Computed values

r2SCAN+SOC gives holes in the valence band of TaRuP (Pnma, No. 62) (remark: The undoped crystal's own electrons and holes change the coefficient by 10 μV/K or more up to 10²¹ per cm³ at 300 K, up to 10²¹ at 600 K and up to 10²¹ at 900 K, and the second set's often at heavier doping and lower temperature too. Those values, of which some even have their sign reversed, hang on the overlap, and on giving electrons and holes the same relaxation time. r2SCAN can close a real gap. HSE06 gives these bands no gap) a 300 K Seebeck coefficient when doped to 1e+18 carriers per cubic centimeter of -1 uV/K, a 300 K Seebeck coefficient when doped to 1e+19 carriers per cubic centimeter of -1 uV/K, a 300 K Seebeck coefficient when doped to 1e+20 carriers per cubic centimeter of -1 uV/K and a 300 K Seebeck coefficient when doped to 1e+21 carriers per cubic centimeter of 0 uV/K.